Compound  Method  Remark  Result
reaction Ti(CH3)2Cp2* + H* → Ti(CH3)Cp2* + CH4* on Si-terminated C49-TiSi2(021) (axes a < c < b)  harmonic transition-state theory on optB88-vdW//rev-vdW-DF2  the same calculation in rev-vdW-DF2 missed its lab check on barriers; the saddle is only one stage's, and another may be higher; the barrier may be far too high, as the path may not begin at the reactant's lowest pose; DFT didn't follow the whole path  common logarithm of the rate constant of the forward reaction in s⁻¹ per site, at 200 °C and unit coverages -0.3; common logarithm of the rate constant of the forward reaction in s⁻¹ per site, at 300 °C and unit coverages 2.2; common logarithm of the rate constant of the forward reaction in s⁻¹ per site, at 400 °C and unit coverages 4.0; log10 of the reverse rate constant in s⁻¹ at 300 °C, per site at unit coverages -1.2
the reaction Rh(cyclo[C(CHCH3)CHCHCHCH])* → Rh* + cyclo[C(CHCH3)CHCHCHCH]* on Rh(100)  optB88-vdW//rev-vdW-DF2  this method puts whole depositions too far uphill; an adsorbate's ring lies on the surface, and has nearly left its metal  surface reaction energy ΔE, each adsorbate in its own cell -0.17 eV